First-principles data

Formula; Space group; Theory; Remark; ΔH_mix relative to InAlSe3 (Cc) and InGaSe3 (Cc) [meV per atom]
GaAlIn2Se6; P1, No. 1; LDA; doubtful: it includes the strain energy of another functional's geometry; 0.537